We ran DFT (r2SCAN) on S at the Rh(111)/TaN(0001) coincidence interface with N-terminated WC-type TaN (minimum-energy site, areal solute density 1/1.00 nm⁻², commensurate 16:13 surface cells, θ = 13.9°, ε(TaN) = 1.5%, 1.5%) (remark: an idealized interface, with no sites tried inside the TaN) and found that its distance from the S solute to the nearest Rh atom is 2.27 Å, its distance from the S solute to the nearest N atom is 2.86 Å, its S solute charge from Bader analysis is -0.29 e and its sulfur solute atomic volume from Voronoi analysis is 13.3 Å³.